DFT results

compound & system & method & remark & result \\
\hline
hydroxylated (-111) face of monoclinic-phase HfO2 bearing 2.3 terminal and 2.3 bridging OH groups per square nanometer & O atom (in C8H8O2Ru; bonded to C, and to Hf of the surface) of the adsorbed product of the step Ru(chd)(CO)3 → Ru(chd)(CO)2* + CO (chd = 1,3-cyclohexadiene), at a coverage of 0.76/nm² & r2SCAN on r2SCAN+rVV10 geometries & the product may have lower forms & initial-state Bader charge of O (no core hole) -1.24 e; O Bader charge (core-hole state, incl. hole charge) -0.75 e; increase in the adsorbate's Bader electron population with the core hole (an overestimate of the charge transfer) 0.15 \\
GaAs(110) slab with each top Ga terminated by a single OH and each top As by a single H & O atom (in ClMoO2; bonded to Mo; one of 2 alike) of the adsorbed product of the step O-H* + MoO2Cl2 → O-MoO2Cl* + HCl, at a coverage of 0.74/nm² & r2SCAN on r2SCAN+rVV10 geometries & the surface is metastable, as it has a lower form; the product may have lower forms; less sure, as electrons probably drifted into a level that the hole pulls down & O Bader charge (core-hole state, incl. hole charge) -0.57 e; increase in the adsorbate's Bader electron population with the core hole (an overestimate of the charge transfer) 0.35 \\
ruthenium (0001) bearing a complete H adlayer in the fcc positions & O atom (in HO4Ru; bonded to H and Ru) of reacted RuO4 (turned into HO4Ru (with H from the slab, on Ru)), at a coverage of 0.99/nm² & r2SCAN on r2SCAN+rVV10 geometries & other products may be lower & initial-state Bader charge of O (no core hole) -0.97 e; O Bader charge (core-hole state, incl. hole charge) -0.71 e; increase in the adsorbate's Bader electron population with the core hole (an overestimate of the charge transfer) 0.72 \\
α-cristobalite SiO2(101) with 4.9 single silanols per nm² & surface O atom (bonded to H and Si, and to Hf of the adsorbate; level with the adsorbate-free surface's top heavy atom) beside the adsorbed product of the step Hf-O-H* + SiMe3(NMe2) → Hf-O-SiMe3* + HNMe2 (earlier: HfCl4 binds at O-H and loses Cl as HCl, then H2O replaces the grafted group's Cl with OH, releasing HCl (three times)), coverage 0.61 per nm² & r2SCAN on r2SCAN+rVV10 geometries & the product may have lower forms & initial-state Bader charge of O (no core hole) -1.49 e; O Bader charge (core-hole state, incl. hole charge) -0.90 e \\